Simulation summary

Calculations on AuK$_{3}$Te$_{2}$ (R$\bar{3}$c, rhombohedral) with r²SCAN yield an optical dielectric constant of 3.95. Calculations on zinc-blende BP (F$\bar{4}$3m, cubic) with r²SCAN yield an optical dielectric constant of 8.74, a lowest zone-centre optical mode frequency of 819 cm^-1, a highest optical phonon frequency for q → 0 including the nonanalytic term of 823 cm^-1 and a polar coupling factor 1/ε(∞) − 1/ε(0) of 0.0011. Experiment gives it an electronic permittivity of 8.6 (zincblende).